Calculated properties

* GeMg6O8 in #225, (001) in-plane biaxial strain of -4.5%: PET-OMAD-S (machine-learned potential) strain energy E_s 42.21 meV/atom, mean biaxial stress (tension positive) -16.71 GPa